DFT results

HISS predicts that a C DB backed by three Si atoms near the 4H-SiC(11-20)/SiO₂ interface (d = 0.9 Å into 4H-SiC from interface 2) (remark: one site in one model; the same calculation in HSE06 failed its lab check) has a U_eff (q = 0) of 2.43 eV.
PBE0-D3(BJ)//ωB97X-D3(BJ) predicts that the SiCl₂ + H⁻ channel of DEA to gaseous SiHCl₂ (remark: not checked against measurements) has a thermochemical threshold Eth(0 K) of 1.48 eV.
HSE06-D3(BJ)//r²SCAN+rVV10 predicts that the reaction OH* + Hacac → acac* + H2O (Hacac = acetylacetone (enol)) on methylated amorphous SiO₂ with 2.8 Si-CH₃/nm² and 1.4 OH/nm² (model of SiOCH) (lateral cell area: 1.45 nm²) (remark: r2SCAN+rVV10 missed its lab check on barriers; a higher saddle may lie on the way; a lower path may exist; one patch of a glass that a learned potential made; the slab may have a lower form) has an energy barrier with respect to the adsorbed state of 1.41 eV and a transition-state energy relative to the separated reactants of 0.51 eV.
HSE06 ΔSCF on r²SCAN geometries gives an O atom (neighbours Ga at 1.88 Å (which has 4 O), In at 2.06 Å (5 O), Ga at 2.17 Å (4 O); 2.84 Å from the defect) at an O vacancy holding one H (charge +1; as H on metal; the missing O was bonded to 1 In and 2 Ga; nearest metals Ga at 1.8 Å, Ga at 2.2 Å, In at 2.5 Å, Ga at 2.8 Å and In at 3.6 Å) in amorphous In-Ga mixed oxide with a molar In-to-Ga ratio of 1:1 (remark: not checked against measurements; a learned potential made the glass; without the cell's charged background, about 0.2 eV higher per unit of positive charge) an EB(O 1s) − ⟨EB(O 1s, defect-free film)⟩ of -0.27 eV.
CCSD(T)//ωB97X-D3(BJ) predicts that the gas-phase dissociative electron attachment e⁻ + CHF=CH → CHFC⁻ + H (parent molecule: 2-fluorovinyl radical) (remark: not checked against measurements) has a thermochemical threshold Eth(0 K) of 2.30 eV.
unimolecular rate theory on ωB97M(2)//PBE0-D3(BJ) gives gaseous RhCp(CO)2 (partial pressure 10 Pa in 100 Pa of N₂) (remark: the same calculation in ωB97M-V missed its lab check on main-group rates; a ground state's spin is unsure) a decadic logarithm of the maximum total rate coefficient for single-step unimolecular decomposition in s⁻¹ at 100 °C of -14.9, a decadic logarithm of the maximum total rate coefficient for single-step unimolecular decomposition in s⁻¹ at 200 °C of -7.9, a decadic logarithm of the maximum total rate coefficient for single-step unimolecular decomposition in s⁻¹ at 300 °C of -3.4, a decadic logarithm of the maximum total rate coefficient for single-step unimolecular decomposition in s⁻¹ at 400 °C of -0.2 and a conservative (lower-bound) decomposition temperature, total one-step unimolecular rate of 0.01 s⁻¹ of 340 °C.
rev-vdW-DF2 predicts that an ordered monolayer of the alcohol C8H18O (R-OH → RO* + ½ H2, R = octyl) on bare Ru(0001) (3.97 molecules per nm², 1 per cell) (remark: this kind of calculation missed its lab check; such tilts were far too large) has a tail tilt angle θ from the surface normal of 45 degrees.
ωB97M-V//ωB97X-D3(BJ) predicts that gaseous CuCl(py) (name: chloro(pyridine)copper) (remark: not checked against measurements) has an electron affinity at the fixed neutral geometry of 0.52 eV, an EA_adiab of 0.82 eV and a vertical photodetachment energy of the anion of 0.94 eV.
optB88-vdW//rev-vdW-DF2 gives the dissociation of adsorbed CNC(CH₃)(O)NC into adsorbed CNC(CH₃)NC and O on Rh(111) (remark: not checked against measurements) a reaction energy with each species adsorbed separately of -1.39 eV.
HSE06-D3(BJ)//r²SCAN+rVV10 gives the reaction O-H* + Ru(tmm)(CO)3 → O-Ru(CO)3(tmm·H)* (Ru(tmm)(CO)3 = tricarbonyl(trimethylenemethane)ruthenium) on model native oxide of Mo: a-MoO₃, 4.1 OH nm⁻² (lateral cell area: 1.46 nm²) (remark: not checked against measurements; one patch of a glass that a learned potential made) a reaction energy to the adsorbed products, relative to the separated reactants of -1.40 eV.
DFT-LDA gives Al,F-codoped polar orthorhombic HfO₂ (Pca2₁) with Al on 3.12% of cation sites and F on 1.56% of anion sites (no applied stress, one SQS realization with cell contents Hf₃₁AlO₆₃F) (remark: not checked against measurements) an average high-frequency dielectric constant ε∞ of 5.07.
r2SCAN meta-GGA predicts that an O atom (bonded to 2 In and 1 Zn; to 3 In and 1 Zn without the defect; 3.84 Å from the defect) at interstitial H (charge -1; as a hydroxyl; nearest metals Zn at 2.4 Å, Ga at 2.9 Å, In at 2.9 Å, In at 2.9 Å and In at 3.0 Å) in amorphous oxide with a metal composition of In:Ga:Zn = 2:1:1 (remark: not checked against measurements; a learned potential made the glass; it may ionize in a larger cell; metals trap two of the electrons, and in HSE06 such forms are almost never as stable as charge +1; without the cell's charged background, about 0.2 eV higher per unit of positive charge; with the core hole its sign may differ) has an initial-state O 1s core-level binding energy shift relative to the O average in the defect-free film of -0.70 eV and a defect-induced initial-state shift in the O 1s binding energy of the same atom of -0.53 eV.
rev-vdW-DF2 gives MoO₂(CH₃)F on Mo(110) (remark: this method missed its lab check) a ΔEf (vs. Mo(s), CH₄(g), HF(g), H₂O(g), H₂(g)) of -3.11 eV.
CCSD(T)//ωB97X-D3(BJ) predicts that the gas-phase dissociative ionization e⁻ + C2H3F → CH2=CF + H⁺ + 2 e⁻ (parent molecule: fluoroethylene) has a thermochemical threshold Eth(0 K) of 18.39 eV.
r²SCAN-D4//ωB97X-D3(BJ) gives the gas-phase ligand exchange WH2Cp2 + Al(CH3)3 → WH2(CH3)Cp + Al(CH3)2Cp (remark: not checked against measurements; the saddle lies below the separated products; part of the path wasn't followed, so the barrier may be higher) a singlet TS enthalpy relative to isolated reactants (T = 298 K) of 135.3 kJ/mol.
HSE06 hybrid DFT predicts that SrAg2 (Imma) (r2SCAN structure, axes a < b < c) has a ρ₀λ product along a (constant mean free path approximation) of 15.3 ×10⁻¹⁶ Ω m², a product of bulk resistivity and electron mean free path for current along b, with constant mean free path of 22.1 ×10⁻¹⁶ Ω m², a resistivity–mean free path product for transport along c, constant-λ approximation of 18.1 ×10⁻¹⁶ Ω m² and a resistivity-mean free path product ρλ in the constant-λ approximation (from the orientationally averaged conductivity) of 18.1 ×10⁻¹⁶ Ω m².